Calculations on K₃NaW₂O₈ [C2/c] with r²SCAN yield a stiffness matrix element C44 of 16.0 GPa, a stiffness matrix element C55 of 12.6 GPa, a stiffness matrix element C66 of 19.4 GPa, a stiffness matrix element C15 of -3.1 GPa, a stiffness matrix element C25 of -4.5 GPa and a stiffness matrix element C35 of -5.4 GPa. With r²SCAN, we obtain for C15 LaIr₂ a stiffness matrix element C11 of 257 GPa, a stiffness matrix element C12 of 152 GPa and a stiffness matrix element C44 of 81.2 GPa. With r²SCAN, we obtain for SrZnSi [P6₃/mmc] a stiffness matrix element C11 of 137 GPa, a stiffness matrix element C12 of 19.7 GPa, a stiffness matrix element C13 of 28.7 GPa, a stiffness matrix element C33 of 78.8 GPa and a stiffness matrix element C44 of 38.1 GPa. With r2SCAN+rVV10, we obtain for C₁₄H₈Mn₂N₂O₁₀ [P2₁/c] a stiffness matrix element C11 of 20.6 GPa, a stiffness matrix element C12 of 13.8 GPa, a stiffness matrix element C13 of 18.5 GPa, a stiffness matrix element C22 of 27.5 GPa, a stiffness matrix element C23 of 19.2 GPa and a stiffness matrix element C33 of 165 GPa. With r2SCAN+U, we obtain for CrP₂O₆ [C2/c] a stiffness matrix element C11 of 40.6 GPa, a stiffness matrix element C12 of 29.6 GPa, a stiffness matrix element C13 of 32.6 GPa, a stiffness matrix element C22 of 147 GPa, a stiffness matrix element C23 of 55.9 GPa and a stiffness matrix element C33 of 93.7 GPa. Calculations on CsH₅I₂O₆F₄ [P2₁/c] with r²SCAN yield a stiffness matrix element C11 of 52.7 GPa, a stiffness matrix element C12 of 8.6 GPa, a stiffness matrix element C13 of 14.3 GPa, a stiffness matrix element C22 of 29.5 GPa, a stiffness matrix element C23 of 12.1 GPa and a stiffness matrix element C33 of 26.1 GPa. With r²SCAN, we obtain for MgMn₃Pd₄ [Fmmm] a stiffness matrix element C11 of 211 GPa, a stiffness matrix element C12 of 118 GPa, a stiffness matrix element C13 of 58.0 GPa, a stiffness matrix element C22 of 182 GPa, a stiffness matrix element C23 of 115 GPa and a stiffness matrix element C33 of 213 GPa. Calculations on La₂CoPtO₆ [P2₁/c] with r2SCAN+U yield a stiffness matrix element C44 of 70.5 GPa, a stiffness matrix element C55 of 53.6 GPa, a stiffness matrix element C66 of 61.2 GPa, a stiffness matrix element C15 of 8.5 GPa, a stiffness matrix element C25 of 4.1 GPa and a stiffness matrix element C35 of -9.2 GPa.